HISS predicts that MgPb4Se2Te3 (space group R3m) has an electron effective mass of 0.22 mₑ.
DFT-PBEsol gives ZnAlGaSe4 (space group I-4) an electron effective mass of 0.16 mₑ.
DFT-r2SCAN predicts that Al4As3Bi (space group Amm2) (remark: doubtful) has an electron effective mass of 0.15 mₑ.
DFT-r2SCAN predicts that ordered In0.6Ga0.4As (space group Imm2) (remark: doubtful: the gap is so narrow that the bands may be inverted) has an electron effective mass of 0.02 mₑ. In experiments on In0.6Ga0.4As (alloy, F-43m), the electron mass is 0.038 m_e (300 K, n-type, n = 1e18 to 1e19 cm-3, infrared reflectivity).
r²SCAN+D4 gives LiAlS2 (space group R-3m) an electron effective mass of 0.52 mₑ.
DFT-r2SCAN gives Cu3S3SeTa (space group R3m) an electron effective mass of 1.18 mₑ.
DFT-PBEsol gives Cl4Cs4ITl (space group I4/m) (remark: doubtful) an electron effective mass of 0.39 mₑ.
r²SCAN+D3(BJ) gives SnZr3SSe7 (space group P3m1) an electron effective mass of 0.48 mₑ.
PBEsol+D3 gives ordered AlP0.25As0.75 (space group Pm) (remark: doubtful) an electron effective mass of 0.29 mₑ.
HISS predicts that Cd3HgZn2Te6 (space group Cm) has an electron effective mass of 0.10 mₑ.
WC gives RbLiBr2 (space group P4/nmm) an electron effective mass of 0.36 mₑ.
DFT-PBEsol gives lithium tetraiodoaluminate (space group I-4) (remark: doubtful) an electron effective mass of 0.82 mₑ.
TASK gives BeZnI3Br (space group P1) an electron effective mass of 1.13 mₑ.
DFT-PBEsol gives NaLi2P (space group Fm-3m) an electron effective mass of 0.31 mₑ.
DFT-PBEsol gives BeMgTe3Zn (space group P3m1) an electron effective mass of 0.14 mₑ.
DFT (LDA) predicts that Al3Ca3O14Si2Ta (space group P321) has an electron effective mass of 1.58 mₑ.